Calculated properties

crystal, symmetry, system, functional, result
Ca₂AlSi, Amm2, on the lattice of Ca2GaSi, DFT-r2SCAN, average distance from each atom to its closest neighbor 2.822 Å; average nearest-neighbor distance at the 2-coordinate Al site 2.512 Å
ZrSi₄C₅, P3m1, on the lattice of TiSi4C5, DFT-r2SCAN, average distance from each atom to its closest neighbor 1.880 Å; average nearest-neighbor distance at the 4-coordinate Zr site 2.091 Å
Ag₂Au, I4/mmm, "+3% biaxial strain in the (001) plane, other dimensions held", DFT-r2SCAN, average distance from each atom to its closest neighbor 2.949 Å; shortest Au nearest-neighbour distance 2.949 Å; distance from Au to its farthest first-shell neighbor 2.987 Å
CGe₂Si₅, I-42m, +1.5% shear strain between [110] and [001], DFT-HSE06, average distance from each atom to its closest neighbor 2.103 Å; shortest C nearest-neighbour distance 1.942 Å; distance from C to its farthest first-shell neighbor 1.954 Å
gamma-InSe, R3m, "-3% uniaxial strain along [1-100], other dimensions held", HSE06+D3, average distance from each atom to its closest neighbor 2.618 Å; shortest Se nearest-neighbour distance 2.617 Å; distance from Se to its farthest first-shell neighbor 2.629 Å
zinc-blende GaN, -, +1.5% shear strain between [110] and [001], DFT-r2SCAN, average distance from each atom to its closest neighbor 1.942 Å; shortest Ga nearest-neighbour distance 1.942 Å; distance from Ga to its farthest first-shell neighbor 1.954 Å
gamma-Si3N4, Fd-3m, "+4.5% uniaxial strain along [111], other dimensions held", DFT-r2SCAN, average distance from each atom to its closest neighbor 1.828 Å; shortest N nearest-neighbour distance 1.785 Å; distance from N to its farthest first-shell neighbor 1.908 Å
ZrHf₂TaN₄, P2/m, on the lattice of ZrTi2TaN4, DFT-r2SCAN, average distance from each atom to its closest neighbor 2.171 Å; average nearest-neighbor distance at the 6-coordinate Hf site 2.173 Å
Ba₂TlIO₆, R3, on the lattice of Sr2TlIO6, DFT-r2SCAN, average distance from each atom to its closest neighbor 2.125 Å; average nearest-neighbor distance at the 6-coordinate Ba site 2.867 Å
Cu₃Se₂, R32, on the lattice of Pd3Se2, DFT-r2SCAN, average distance from each atom to its closest neighbor 2.533 Å; average nearest-neighbor distance at the 8-coordinate Cu site 2.676 Å
Pb₂GeSi₇, Imm2, on the lattice of Sn2GeSi7, DFT-r2SCAN, average distance from each atom to its closest neighbor 2.416 Å; average nearest-neighbor distance at the 4-coordinate Pb site 2.597 Å
Cd₃BAsO₃, P6₃/mmc, on the lattice of Ca3BAsO3, DFT-r2SCAN, average distance from each atom to its closest neighbor 1.976 Å; avg. 1NN shell distance (Cd site) 2.457 Å
NiRh2, I4/mmm, on the lattice of IrRh2, DFT-r2SCAN, average distance from each atom to its closest neighbor 2.665 Å; average nearest-neighbor distance at the 12-coordinate Ni site 2.676 Å
Zn₂SSe, P-4m2, "+2.4% biaxial strain in the (001) plane, other dimensions held", DFT-r2SCAN, average distance from each atom to its closest neighbor 2.422 Å; shortest S nearest-neighbour distance 2.390 Å; distance from S to its farthest first-shell neighbor 2.391 Å
CdMn2SnO6, R3, on the lattice of ZnMn2SnO6, DFT-r2SCAN, average distance from each atom to its closest neighbor 1.967 Å; average nearest-neighbor distance at the 3-coordinate Cd site 2.169 Å
Cu₅ZnAl₂, Cmmm, on the lattice of Ni5ZnAl2, DFT-r2SCAN, average distance from each atom to its closest neighbor 2.462 Å; average nearest-neighbor distance at the 12-coordinate Cu site 2.520 Å
Cu₅Ga, Cmmm, "+2% biaxial strain in the (001) plane, other dimensions held", DFT-r2SCAN, average distance from each atom to its closest neighbor 2.566 Å; shortest Cu nearest-neighbour distance 2.554 Å; distance from Cu to its farthest first-shell neighbor 2.625 Å
W₂NiAl₃, R-3m, "-4.5% uniaxial strain along [0001], other dimensions held", DFT-r2SCAN, average distance from each atom to its closest neighbor 2.421 Å; shortest Ni nearest-neighbour distance 2.311 Å; distance from Ni to its farthest first-shell neighbor 2.311 Å
W₂TaNbC₄, Pmmm, on the lattice of Ti2TaNbC4, DFT-r2SCAN, average distance from each atom to its closest neighbor 2.190 Å; average nearest-neighbor distance at the 6-coordinate W site 2.204 Å
ZnTe, P6₄22, "+2.4% biaxial strain in the (11-20) plane, other dimensions held", DFT-HSE06, average distance from each atom to its closest neighbor 2.736 Å; shortest Te nearest-neighbour distance 2.731 Å; distance from Te to its farthest first-shell neighbor 2.750 Å
TiCo₂ZnGe₂, P-3m1, on the lattice of ScCo2ZnGe2, DFT-r2SCAN, average distance from each atom to its closest neighbor 2.471 Å; average nearest-neighbor distance at the 14-coordinate Ti site 3.000 Å
RbAgTiF₆, P312, on the lattice of KAgTiF6, DFT-r2SCAN, average distance from each atom to its closest neighbor 2.026 Å; average nearest-neighbor distance at the 6-coordinate Rb site 2.724 Å
Ti2Rh, I4/mmm, "-3.6% biaxial strain in the (001) plane, other dimensions held", DFT-r2SCAN, average distance from each atom to its closest neighbor 2.619 Å; shortest Rh nearest-neighbour distance 2.619 Å; distance from Rh to its farthest first-shell neighbor 2.619 Å
Al₄PAsSb₂, R3m, +2.4% shear strain between [1-100] and [11-20], DFT-HSE06, average distance from each atom to its closest neighbor 2.491 Å; shortest Sb nearest-neighbour distance 2.591 Å; distance from Sb to its farthest first-shell neighbor 2.659 Å